First-principles data

Q: What does PET-MAD-S 1.6 (machine-learned potential) give for ZrPt6Cu (P4/mmm) (remark: without LO-TO splitting)?
A: The top zone-centre optical mode is 195 cm⁻¹.